First-principles data

r2SCAN+SOC gives SiSnZn<sub>5</sub> (space group P4/mmm, tetragonal) a calculated E<sub>g</sub> of 0.00 eV.
DFT-PBEsol gives HKSe (space group R3m, rhombohedral) a calculated E<sub>g</sub> of 2.58 eV.
DFT-HSE06 predicts that HfNiS<sub>4</sub>Zr (space group Cm, monoclinic) (biaxial ε<sub>∥</sub> = +1%, (001) plane) has a calculated E<sub>g</sub> of 0.92 eV.
DFT-r2SCAN predicts that Au<sub>3</sub>O<sub>4</sub>P (space group P-3m1, trigonal) has a calculated E<sub>g</sub> of 0.00 eV.
DFT-HSE06 gives Mg<sub>2</sub>O<sub>5</sub>Zn<sub>3</sub> (space group I-4m2, tetragonal) (biaxial ε<sub>∥</sub> = -1%, (001) plane) a calculated E<sub>g</sub> of 3.11 eV. Measurements on Zn0.6Mg0.4O (alloy, wurtzite, P63mc) find an optical gap of 4.35 eV (film, 298 K, direct-gap plot, excitonic edge, barrier layer, optical transmittance).
DFT-HSE06 gives LaAgMo2O8 (space group I-4) (at 5 GPa) a calculated E<sub>g</sub> of 3.76 eV.
DFT-HSE06 gives Be<sub>2</sub>SSe (space group I-42d, tetragonal) (+1.6% strain applied along the [100] axis) a calculated E<sub>g</sub> of 3.65 eV.
DFT-HSE06 gives CuRh<sub>2</sub>Si (space group Fm-3m, cubic) a calculated E<sub>g</sub> of 0.00 eV.
DFT-r2SCAN predicts that F<sub>6</sub>GaLiTl<sub>2</sub> (space group P-3m1, trigonal) has a calculated E<sub>g</sub> of 5.32 eV.
DFT-HSE06 predicts that Ge<sub>2</sub>H<sub>6</sub>KNa (space group Pm, monoclinic) has a calculated E<sub>g</sub> of 2.94 eV.
r2SCAN+D4 predicts that In2Al5P3As4 (space group R3m) (on the lattice of In2Ga5P3As4) has a calculated E<sub>g</sub> of 1.63 eV.
GLLB-SC gives AlB2N3 (space group P-4m2) a calculated E<sub>g</sub> of 4.33 eV.
HISS gives CdHgSe<sub>2</sub> (space group I-42d, tetragonal) a calculated E<sub>g</sub> of 1.02 eV.
mBEEF gives IrPt3Rh4 (space group R-3m) a calculated E<sub>g</sub> of 0.00 eV.
PBEsol+U predicts that Co<sub>2</sub>Ge<sub>2</sub>Lu (space group I4/mmm, tetragonal) has a calculated E<sub>g</sub> of 0.00 eV.
HSE12s gives TiAuAl (space group I4mm) a calculated E<sub>g</sub> of 0.00 eV.